Computed values

MgO [Fm-3m], N on O's site next to Ti on Mg's site / r²SCAN / lowest energy found relative to the nearest pair (charge +1, 3.64 Å apart): 1.60 eV / lowest energy found relative to the nearest pair (charge +1, 4.7 Å apart): 1.66 eV
B₂BaRh₂ [I4/mmm, #139], (101)-oriented surface, terminated by half a layer of Ba, with Rh beneath / r²SCAN / work function: 2.3 eV
CdMg₂S₃ [Fdd2, #43], substitutional Li impurity at the Mg site (Li_Mg), 8a (0, 0, 0.5) / r²SCAN with HSE06 band edges / zero phonon line (electron capture at charge 0): 2.56 eV / relaxation energy (electron capture at charge 0): 0.80 eV / mean phonon energy (electron capture at charge 0): 29 meV / lower bound on the Huang Rhys factor (electron capture at charge 0): 27.6 / classical barrier to nonradiative capture (electron capture at charge 0): 0.97 eV / emission peak if radiative (electron capture at charge 0): 1.76 eV
α-F₃Fe / r²SCAN+U / computed least direct gap: 4.15 eV
As₄GeSe₇ [P-3m1, #164], Se vacancy (V_Se), Wyckoff position 2d (1/3, 2/3, 0.65) / DD-RSH-CAM (remark: further charges may be stable) / transition level above valence band (+2/0): 0.07 eV / transition level below conduction band (+2/0): 0.53 eV
GaIrSr [P4/nmm, #129], (001)-oriented surface, Sr-terminated, with Ga beneath / r²SCAN / outer atoms move out from slab middle (Sr): 0.00 Å
thiospinel CuS₄Ti₂ [Fd-3m, #227], (111)-oriented surface, terminated by half a layer of Ti, with Cu beneath / r²SCAN / work function: 4.2 eV
CaIr2Si2 [I4/mmm], (101) surface, ending in half a plane of Ca over Ir / r²SCAN / surface energy: 2.0 J/m2